Computed values

[MACE-MPA-0 (machine-learned potential)] Na2Ti2Sb2O in I4/mmm, #139, +2.4% (110) biaxial strain: strain-induced change in total energy = 8.051 meV per atom, avg. in-plane stress (+ = tension) = 2.414 GPa
[EAM (force field)] TaMo5 in Cmmm, #65, +2% (001) biaxial strain: strain-induced change in total energy = 17.15 meV per atom, avg. in-plane stress (+ = tension) = 8.416 GPa